Task: estimate the hybrid DFT (HSE06) result for a Mg<sub>Zn</sub> center (site 2 of 4) in Hg<sub>2</sub>Zn<sub>4</sub>S<sub>3</sub>Se<sub>3</sub> (P1, #1) (1 of 8 replaced) (remark: doubtful: it includes the strain energy of another functional's geometry).
Answer: substitutional energy -1.19 eV

Q: What does rSCAN give for Sr substituting for Pb in beta-PbO2 (P42/mnm) (1 in 8)?
A: The net spin magnetisation per cell is 2.074 μB and the largest local spin magnetic moment μ<sub>spin</sub> is 0.472 μB.